{"formula": "NdNpO2I2", "sg": "P4mm", "xc": "r2SCAN+rVV10", "remark": "4f levels left out", "theoretical direct band gap [eV]": 1.36}
{"formula": "Zr4InGeC2", "sg": "P-6m2", "xc": "DFT-r2SCAN", "germanium 4s occupation number per atom": 1.5, "occupied Ge 4s band centre relative to EF [eV]": -8.57, "germanium 4p occupation number per atom": 2.8, "occupied Ge 4p band centre relative to EF [eV]": -2.64, "carbon 2p occupation number per atom": 3.3, "occupied C 2p band centre relative to EF [eV]": -3.31}
{"formula": "zirconium titanium cobalt arsenide Zr3Ti3CoAs2", "sg": "P-62m", "xc": "DFT-r2SCAN", "Re(ε) at 633 nm": 0.44, "dielectric loss factor ε″ at 633 nm wavelength": 17}
{"formula": "RaSrP6", "sg": "Cm", "xc": "DFT-r2SCAN", "electron effective mass along a direction 8° from [001] [m0]": 0.22, "me*[010] [m0]": 0.24, "effective electron mass at 8° to the a* axis [m0]": 0.36}